The (010) surface of GaRuO4 in P21/c, monoclinic was studied in r2SCAN+rVV10, where its surface energy σ equals 1.57 J/m².